Calculated properties

At the DFT (PBE) level, CdHgZnTe3 (Imm2) (remark: without LO-TO splitting) shows a highest zone-center phonon frequency of 164 cm-1.